{"formula": "a regular Si-O bond near the interface of amorphous SiO2 on amorphous InGaZnO4", "case": "0.1 Å into the amorphous InGaZnO4 from interface 2, total charge 0, reaction: Si-O + HF → Si-F + H-O", "xc": "HISS", "remark": "one path at one site in one model; may include a change elsewhere in the stack; not checked against measurements", "E_a,fwd [eV]": 1.41, "backward barrier [eV]": 1.15, "reaction energy, ΔE [eV]": 0.26}